Calculated properties

When the reaction B-O + HF → B-F + H-O of one molecule with one B-O bond in BPSG (Si<sub>28</sub>B<sub>6</sub>P<sub>4</sub>O<sub>75</sub> model, Si:B:P = 14:3:2) (single representative site, bond length 1.36 Å, bond angle 124° at the leaving O, nearest neighbors 3 O for the attacked B and 1 B and 1 Si for the leaving O) is calculated with r2SCAN+rVV10 (remark: the glass is a bond-switching model; the attacked bond doesn't fully break), the zero-point vibrational energy (ZPVE) correction to the saddle-point energy relative to the free molecule and the gas-free glass is -0.01 eV and the zero-point vibrational energy correction to the reaction energy (isolated molecule and bare glass as reactants) is 0.09 eV.
When a magnesium interstitial (Mg<sub>i</sub>) in alpha-Si<sub>3</sub>N<sub>4</sub> is calculated with HSE06, the distance between Mg and its nearest neighbor N in the +2 charge state is 2.22 angstrom and the distance between Mg and its nearest neighbor N in the 0 charge state is 2.24 angstrom.
When gaseous ZnC14H24N2S4, the monomer of Zn2(C7H12NS2)4 (C7H12NS2 has SMILES CC1CCN(C(=S)[S-])CC1) (from the crystal with space group P-1, 1 formula unit per primitive cell) is calculated with rev-vdW-DF2, the total dipole moment is 0.89 D.
When P segregant at the O-terminated Mo(110)/SiO<sub>2</sub>(0001) coincidence interface (SiO<sub>2</sub> as α-quartz) (area per solute 1.19 nm², supercell with 17:6 surface cells, rotation angle 4.7°, in-plane strains in SiO<sub>2</sub> of -0.9% and -4.3%) is calculated with RPBE (remark: not checked against measurements; an idealized interface, with no sites tried inside the SiO2; the partner has distorted), the lowest segregation energy, referenced to a substitutional site in bulk Mo (negative values favour segregation) is -1.26 eV.